Within r²SCAN, Sr2CaAl2P4 (space group C2/m) is found to have a static dielectric constant ε_0 of 16.